When the carbon vacancy in the carbon core of the Lomer dislocation in silicon carbide (No. 216) (Burgers vector 1/2⟨110⟩, line along ⟨110⟩, glide plane (001), core structure: 5/7 ring, one defect per 12.3 Å of line) is calculated with r²SCAN (remark: the crystal between the cell's cores is strongly sheared), the distance of the lowest-energy site from the dislocation core centre, charge state +2 is 2.7 Å and the ΔV/V (Voronoi) of its most favorable site in the clean core (q = +2) is -13.3 %.